| Crystal | System | Theory | Remark | Molar reaction enthalpy Δ$_r$H at T = 298 K [kJ/mol] |
|---|---|---|---|---|
| the gas-phase reaction Mo(MeCp)(CO)(NO) + SiF(OH)(OSiH3)2 → MoH(OSiF(OSiH3)2)(MeCp)(CO)(NO) | second reactant: a molecular model of a silanol beside a fluoride; surface modeled: silica | PBE0-D3(BJ)//ωB97X-D3(BJ) | not checked against measurements; the path may end in a higher isomer of the product | -125.7 |